Q: What does r2SCAN+rVV10 with HSE06 band edges give for cubic potassium hexachloropalladate(IV) (110) deposited on cubic rubidium germanium iodide (110)?
A: The valence offset (film less substrate) is -2.63 eV and the conduction offset (film less substrate) is -0.855 eV.